Computed values

r2SCAN, initial state alone predicts that HfZr3O8 (P-1, #2) (element: Hf) has a mean initial-state estimate of the Hf 4f7/2 binding energy of 12.33 eV and a range of the initial-state estimates of Hf 4f7/2 over the sites of 0.00 eV.